Calculated properties

r2SCAN+rVV10 run on SnVS3Se (P3m1, #156) finished: volume per atom = 21.2 A^3/atom